First-principles data

According to r²SCAN, vacancy-mediated chromium diffusion in cubic Co1 Si2 (No. 225) (replacing cobalt, with a cobalt-site vacancy as its partner) (remark: not checked against measurements) has an Eb(solute–vacancy), with Eb > 0 for attraction of 1.13 eV.
According to PBEsol on r²SCAN geometries, vacancy-mediated lithium diffusion in tetragonal Ir1 O2 (No. 136) (replacing iridium, with an iridium-site vacancy as its partner) (remark: not checked against measurements; a structure wasn't relaxed in its final electronic state) has an Eb(solute–vacancy), with Eb > 0 for attraction of 0.02 eV.
According to optB86b-vdW on r²SCAN geometries, Ir migration by the vacancy mechanism in TiN (Fm-3m) (on N's site, paired with a vacancy of N) (remark: not checked against measurements) has an Eb(solute–vacancy), with Eb > 0 for attraction of 0.04 eV.
According to PBEsol on r²SCAN geometries, Fe migration by the vacancy mechanism in NiSi2 (Fm-3m) (on Ni's site, paired with a vacancy of Ni) (remark: not checked against measurements) has an Eb(solute–vacancy), with Eb > 0 for attraction of -0.01 eV.
At the PBEsol on r²SCAN geometries level, La migration by the vacancy mechanism in Mo3Si (Pm-3n) (on Mo's site, paired with a vacancy of Mo) (remark: not checked against measurements) shows an Eb(solute–vacancy), with Eb > 0 for attraction of 2.95 eV.
At the r²SCAN level, Ca migration by the vacancy mechanism in PtAl2 (Fm-3m) (on Al's site, paired with a vacancy of Al) (remark: not checked against measurements) shows an Eb(solute–vacancy), with Eb > 0 for attraction of 0.80 eV.
According to RPBE on r²SCAN geometries, vacancy-mediated calcium diffusion in hexagonal Al1 C1 Ta2 (No. 194) (Ca substituting for Al together with an Al vacancy as the initial state, whose lowest-energy solute-vacancy complex places Ca on an Ta site) (remark: not checked against measurements; the host rearranges differently round the pair and the lone vacancy) has an Eb(solute–vacancy), with Eb > 0 for attraction of 0.08 eV.
At the r²SCAN level, vacancy-mediated hafnium diffusion in cubic Al1 Sc1 (No. 221) (replacing scandium, with a scandium-site vacancy as its partner) (remark: not checked against measurements) shows an Eb(solute–vacancy), with Eb > 0 for attraction of 0.06 eV.
According to PBEsol on r²SCAN geometries, Ir migration by the vacancy mechanism in OsAl (Pm-3m) (on Os's site, paired with a vacancy of Os) (remark: not checked against measurements) has an Eb(solute–vacancy), with Eb > 0 for attraction of 0.09 eV.
At the r²SCAN level, vacancy-mediated rhodium diffusion in cubic C1 Hf1 (No. 225) (replacing carbon, with a carbon-site vacancy as its partner) (remark: not checked against measurements) shows an Eb(solute–vacancy), with Eb > 0 for attraction of 0.28 eV.
According to optB86b-vdW on r²SCAN geometries, vacancy-mediated platinum diffusion in cubic Ru1 Si1 (No. 221) (replacing silicon, with a silicon-site vacancy as its partner) (remark: not checked against measurements) has an Eb(solute–vacancy), with Eb > 0 for attraction of 0.01 eV.
According to PBEsol on r²SCAN geometries, vacancy-mediated magnesium diffusion in trigonal N1 V2 (No. 162) (replacing vanadium, with a vanadium-site vacancy as its partner) (remark: not checked against measurements) has an Eb(solute–vacancy), with Eb > 0 for attraction of 0.28 eV.
According to r²SCAN, vacancy-mediated palladium diffusion in hexagonal C1 Mo1 (No. 187) (replacing molybdenum, with a molybdenum-site vacancy as its partner) (remark: not checked against measurements) has an Eb(solute–vacancy), with Eb > 0 for attraction of 0.78 eV.
At the optB86b-vdW on r²SCAN geometries level, Ni migration by the vacancy mechanism in AuAl2 (Fm-3m) (on Al's site, paired with a vacancy of Al) (remark: not checked against measurements) shows an Eb(solute–vacancy), with Eb > 0 for attraction of 0.24 eV.
At the optB86b-vdW on r²SCAN geometries level, Ru migration by the vacancy mechanism in RhAl (Pm-3m) (starting from Ru on Al's site and a vacancy of Al, whose lowest pair has Ru moved to Rh's site) (remark: not checked against measurements; the host rearranges differently round the pair and the lone vacancy) shows an Eb(solute–vacancy), with Eb > 0 for attraction of 0.45 eV.
At the RPBE on r²SCAN geometries level, Li migration by the vacancy mechanism in Ti2AlN (P63/mmc) (on Al's site, paired with a vacancy of Al) (remark: not checked against measurements) shows an Eb(solute–vacancy), with Eb > 0 for attraction of -0.07 eV.
According to r²SCAN, vacancy-mediated manganese diffusion in hexagonal B2 Zr1 (No. 191) (replacing zirconium, with a zirconium-site vacancy as its partner) (remark: not checked against measurements; may not be converged with the cell's size) has an Eb(solute–vacancy), with Eb > 0 for attraction of -0.15 eV.
According to optB86b-vdW on r²SCAN geometries, vacancy-mediated bismuth diffusion in orthorhombic Si2 Ti1 (No. 63) (on the Si site, paired with a V_Si, axes a < c < b) (remark: not checked against measurements) has an Eb(solute–vacancy), with Eb > 0 for attraction of 1.00 eV.
At the RPBE on r²SCAN geometries level, Rh migration by the vacancy mechanism in Ru2Al3 (I4/mmm) (starting from Rh on Al's site and a vacancy of Al, whose lowest pair has Rh moved to Ru's site) (remark: not checked against measurements; the host rearranges differently round the pair and the lone vacancy) shows an Eb(solute–vacancy), with Eb > 0 for attraction of 0.70 eV.
According to RPBE on r²SCAN geometries, Ta migration by the vacancy mechanism in ZrSi2 (Cmcm) (on Zr's site, paired with a vacancy of Zr, axes c < a < b) (remark: not checked against measurements) has an Eb(solute–vacancy), with Eb > 0 for attraction of 0.27 eV.
According to RPBE on r²SCAN geometries, vacancy-mediated tantalum diffusion in hexagonal Mo1 P1 (No. 187) (replacing molybdenum, with a molybdenum-site vacancy as its partner) (remark: not checked against measurements; a structure wasn't relaxed in its final electronic state) has an Eb(solute–vacancy), with Eb > 0 for attraction of 0.08 eV.
At the RPBE on r²SCAN geometries level, vacancy-mediated niobium diffusion in trigonal C1 Ta2 (No. 164) (replacing tantalum, with a tantalum-site vacancy as its partner) (remark: not checked against measurements) shows an Eb(solute–vacancy), with Eb > 0 for attraction of 0.06 eV.